Computed values

S substituting for F (6-fold site) in Rb3NiF7 (space group P4/mbm) (1 in 28) was studied in r2SCAN meta-GGA (remark: doubtful: two programs disagree under PBEsol), where its largest spin moment on one atom equals 1.322 μB.
Within Stillinger-Weber (force field), HgZn$_4$SeTe$_4$ (space group Cm) is found to have a volume of 28.1 Å³ per atom.
InAl$_4$As$_2$Sb$_3$ (0 1 0) (space group Cm) (6.4 Å film) was studied in r2SCAN meta-GGA, where its surface energy equals 0.66 J/m².
Within HSE06 hybrid DFT, the (1 1 0) surface of gadolinium chromate(V) (space group I4$_1$/amd) (10.1 Å film) is found to have a net moment of 1.33 μB per atom.